DFT results

[DFT (PBEsol)] Hf3 N8 Si3 [R3, no. 146], oxygen dopant on a nitrogen site (next to 3 Si), 1 of 16 replaced: a = 9.197 angstrom, unit-cell edge length c = 6.682 angstrom, mean distance between the dopant and its 3 nearest neighbours = 1.881 angstrom, per-atom volume change ΔV/V0 = 1.637 %
[DFT (PBEsol)] O5 Ru1 W1 [Amm2, no. 38]: a = 3.733 angstrom, b-axis lattice constant = 3.909 angstrom, unit-cell edge length c = 12.29 angstrom
[DFT (PBEsol)] Cd3 S4 Sn1 [Cmmm, no. 65]: a = 7.721 angstrom, b-axis lattice constant = 10.93 angstrom, unit-cell edge length c = 3.884 angstrom
[DFT (PBE)] Ge3 N4 [I-43d, no. 220], oxygen dopant on a nitrogen site, 1 of 16 replaced: a = 6.920 angstrom, mean distance between the dopant and its 3 nearest neighbours = 1.955 angstrom, per-atom volume change ΔV/V0 = 2.067 %